{"formula": "ZrO₂(001) (monoclinic, clean surface)", "case": "surface O atom (bonded to H and 2 Zr; donating an H bond to O; 0.1 Å above the adsorbate-free surface's top heavy atom) beside reacted EtOH (split into C2H5O (on Zr) and H (on O)), adsorption density 0.93 nm⁻²", "xc": "HSE06 ΔSCF on r²SCAN+rVV10 geometries", "remark": "its lab check passed, but had no case like this; the surface is metastable, as it has a lower form; other products may be lower", "O 1s BE (vs. E_vac of the adsorbate-free surface, one-point calibration to experiment) [eV]": 537.08, "O 1s chemical shift referenced to the substrate's own O 1s line [eV]": 1.40}
{"formula": "hydroxylated α-cristobalite SiO₂(101) (single silanols, 4.9 OH/nm²)", "case": "surface O atom (bonded to Si, and to Sb of the adsorbate; 0.4 Å below the adsorbate-free surface's top heavy atom) beside the adsorbed product of the step O-H* + SbBr3 → O-SbBr2* + HBr, adsorption density 0.61 nm⁻²", "xc": "HSE06 ΔSCF on r²SCAN+rVV10 geometries", "remark": "its lab check passed, but had no case like this; the product may have lower forms; less sure, as electrons probably drifted into a level that the hole pulls down", "O 1s BE (vs. E_vac of the adsorbate-free surface, one-point calibration to experiment) [eV]": 536.99, "O 1s chemical shift referenced to the substrate's own O 1s line [eV]": -0.96}
{"formula": "hydroxylated rutile SnO₂(110) with 4.7 terminal and 4.7 bridging OH per nm²", "case": "surface O atom (bonded to 2 Sn, and to Ga of the adsorbate; 0.7 Å below the adsorbate-free surface's top heavy atom) beside the adsorbed product of the step O-GaEt2* + H2O → O-GaEt(OH)* + C2H6 (earlier: GaEt3 binds at O-H and loses Et as C2H6), adsorption density 0.78 nm⁻²", "xc": "r²SCAN ΔSCF on r²SCAN+rVV10 geometries", "remark": "its lab check passed, but had no case like this; the product may have lower forms", "O 1s BE (vs. E_vac of the adsorbate-free surface, one-point calibration to experiment) [eV]": 536.13, "O 1s chemical shift referenced to the substrate's own O 1s line [eV]": 0.13, "initial-state term of ΔEB(O 1s) relative to the substrate line [eV]": -0.05, "core-hole screening contribution to the O 1s BE shift relative to the substrate signal [eV]": 0.18}
{"formula": "clean Cu(111)", "case": "O atom (in OH; bonded to H, and to 3 Cu of the surface) of reacted HNO3 (split into NO2 (on Cu) and OH (on Cu)), adsorption density 1.14 nm⁻²", "xc": "RPBE ΔSCF on r²SCAN+rVV10 geometries", "remark": "other products may be lower", "O 1s core-level binding energy (CLBE, Fermi-level reference, aligned to one measured peak) [eV]": 531.04}
{"formula": "hydroxylated (0001) surface of α-Al₂O₃ with a bridging OH density of 15.3 nm⁻²", "case": "O atom (in a molecule with no bond to the surface; bonded to H and P; donating an H bond to O; one of 2 alike) of intact adsorbed BuPO3H2, adsorption density 0.73 nm⁻²", "xc": "PBEsol ΔSCF on r²SCAN+rVV10 geometries", "remark": "its lab check passed, but had no case like this", "O 1s BE (vs. E_vac of the adsorbate-free surface, one-point calibration to experiment) [eV]": 536.70, "O 1s chemical shift referenced to the substrate's own O 1s line [eV]": 2.36}
{"formula": "bare Rh(111)", "case": "O atom (in C3NiO3; bonded to C; O-C 1.17 Å; one of 2 alike) of the adsorbed product of the step Ni(CO)4 → Ni(CO)3* + CO*, coverage 1.01 per nm²", "xc": "r²SCAN ΔSCF on r²SCAN+rVV10 geometries", "remark": "its lab check passed, but had no case like this; the product may have lower forms", "O 1s core-level binding energy (CLBE, Fermi-level reference, aligned to one measured peak) [eV]": 531.24}
{"formula": "clean Si(100)-p(2×2) with buckled dimers", "case": "O atom (bonded to H and C) of intact adsorbed phenol, adsorption density 0.85 nm⁻²", "xc": "PBEsol ΔSCF on r²SCAN+rVV10 geometries", "O 1s BE (vs. E_vac of the adsorbate-free surface, one-point calibration to experiment) [eV]": 538.31}
{"formula": "monoclinic HfO₂(-111) hydroxylated to 2.3 bridged and 2.3 terminal OH groups/nm²", "case": "surface O atom (bonded to 3 Hf, and to Hf of the adsorbate; 1.3 Å below the adsorbate-free surface's top heavy atom) beside the adsorbed product of the step O-Hf(OtBu)3* + H2O → O-Hf(OH)(OtBu)2* + tBuOH (earlier: Hf(OtBu)4 binds at O-H and loses OtBu as tBuOH), adsorption density 0.76 nm⁻²", "xc": "r²SCAN ΔSCF on r²SCAN+rVV10 geometries", "remark": "its lab check passed, but had no case like this; the product may have lower forms", "O 1s BE (vs. E_vac of the adsorbate-free surface, one-point calibration to experiment) [eV]": 535.32, "O 1s chemical shift referenced to the substrate's own O 1s line [eV]": 0.12, "initial-state term of ΔEB(O 1s) relative to the substrate line [eV]": 0.02, "core-hole screening contribution to the O 1s BE shift relative to the substrate signal [eV]": 0.10}
{"formula": "beta-Si₃N₄ (0001) (clean surface)", "case": "O atom (bonded to C; O-C 1.14 Å; one of 3 alike) of intact adsorbed Mo(CO)6, adsorption density 0.67 nm⁻²", "xc": "HSE06 ΔSCF on r²SCAN+rVV10 geometries", "remark": "its lab check passed, but had no case like this; the surface is metastable, as it has a lower form; at best metastable, as a reacted form is lower", "O 1s BE (vs. E_vac of the adsorbate-free surface, one-point calibration to experiment) [eV]": 538.93}
{"formula": "hydroxylated (0001) slab of hexagonal La₂O₃ (OH coverage: 10.0 nm⁻²)", "case": "surface O atom (bonded to 3 La, and to Al of the adsorbate; 0.3 Å below the adsorbate-free surface's top heavy atom) beside the adsorbed product of the step O-AlMeCl* + H2O → O-AlCl(OH)* + CH4 (earlier: AlMe2Cl monomer binds at O-H and loses Me as CH4), adsorption density 0.83 nm⁻²", "xc": "r²SCAN ΔSCF on r²SCAN+rVV10 geometries", "remark": "its lab check passed, but had no case like this; one of several forms of this termination; the surface is metastable, as it has a lower form; the product may have lower forms; a little less sure, as it converged slowly", "O 1s BE (vs. E_vac of the adsorbate-free surface, one-point calibration to experiment) [eV]": 532.82}
{"formula": "hydroxyl-covered β-Ga₂O₃(010) slab with 5.8 terminal and 5.8 bridging OH per nm² of surface", "case": "O atom (in C2H6GaO3; bonded to O and Ga, and to Ga of the surface) of the adsorbed product of the step O-GaMe2* + O3 → O-GaMe(OOOMe)* (earlier: GaMe3 binds at O-H and loses Me as CH4), adsorption density 0.73 nm⁻²", "xc": "HSE06 ΔSCF on r²SCAN+rVV10 geometries", "remark": "its lab check passed, but had no case like this; the product may have lower forms", "O 1s BE (vs. E_vac of the adsorbate-free surface, one-point calibration to experiment) [eV]": 537.58, "O 1s chemical shift referenced to the substrate's own O 1s line [eV]": 1.83}
{"formula": "Pt(111) slab with a p(2×2) array of O adatoms in threefold fcc positions (¼ monolayer)", "case": "surface O atom (bonded to H and 2 Pt; 0.5 Å above the adsorbate-free surface's top heavy atom) beside the adsorbed product of the step RuCp2 → C10H9Ru* + H* (RuCp2 dissociates at a C-H bond of a ring), adsorption density 0.94 nm⁻²", "xc": "r²SCAN ΔSCF on r²SCAN+rVV10 geometries", "remark": "its lab check passed, but had no case like this; the program warned about the relaxation's electronic state; the product may have lower forms", "O 1s core-level binding energy (CLBE, Fermi-level reference, aligned to one measured peak) [eV]": 530.11}
{"formula": "hydroxylated anatase TiO₂ (001) facet with 4.7 singly coordinated OH groups per nm²", "case": "surface O atom (bonded to H and 2 Ti; 0.8 Å below the adsorbate-free surface's top heavy atom) beside intact adsorbed BuPO3H2, adsorption density 0.78 nm⁻²", "xc": "HSE06 ΔSCF on r²SCAN+rVV10 geometries", "remark": "its lab check passed, but had no case like this; the real surface's full reconstruction is left out", "O 1s BE (vs. E_vac of the adsorbate-free surface, one-point calibration to experiment) [eV]": 536.91, "O 1s chemical shift referenced to the substrate's own O 1s line [eV]": 1.16}
{"formula": "clean p(2×2)-reconstructed Si₀.₅Ge₀.₅(100) surface with asymmetric dimers", "case": "O atom (bonded to O, and to Si of the surface) of intact adsorbed O3, adsorption density 0.82 nm⁻²", "xc": "HSE06 ΔSCF on r²SCAN+rVV10 geometries", "remark": "one random arrangement of the alloy; at best metastable, as a reacted form is lower; less sure, as electrons probably drifted into a level that the hole pulls down", "O 1s BE (vs. E_vac of the adsorbate-free surface, one-point calibration to experiment) [eV]": 536.17}
{"formula": "hydroxylated wurtzite ZnO(0001), with 5.6 bridging OH per nm²", "case": "surface O atom (bonded to Zn, and to C of the adsorbate; accepting an H bond from O; 0.6 Å above the adsorbate-free surface's top heavy atom) beside intact adsorbed hexafluoroacetylacetone (enol), coverage 0.92 per nm²", "xc": "PBEsol ΔSCF on r²SCAN+rVV10 geometries", "remark": "its lab check passed, but had no case like this; the slab has an unscreened polarization field; the slab's own field lowers the top's lines by roughly 0.2 eV against the substrate's; a bond of the surface opens", "O 1s BE (vs. E_vac of the adsorbate-free surface, one-point calibration to experiment) [eV]": 534.32, "O 1s chemical shift referenced to the substrate's own O 1s line [eV]": 0.79}
{"formula": "amorphous InGaZnO4 with 6.9 OH per nm²", "case": "surface O atom (bonded to H and In, and to Ga of the adsorbate; donating an H bond to O; 2.0 Å below the adsorbate-free surface's top heavy atom) beside the adsorbed product of the step O-H* + O-GaEt2* → (O)2GaEt* + C2H6 (earlier: GaEt3 binds at O-H and loses Et as C2H6), coverage 0.86 per nm²", "xc": "PBEsol ΔSCF on r²SCAN+rVV10 geometries", "remark": "its lab check passed, but had no case like this; one small patch, and a learned potential made the glass; the surface is metastable, as it has a lower form; the product may have lower forms", "O 1s BE (vs. E_vac of the adsorbate-free surface, one-point calibration to experiment) [eV]": 536.08, "O 1s chemical shift referenced to the substrate's own O 1s line [eV]": 1.44}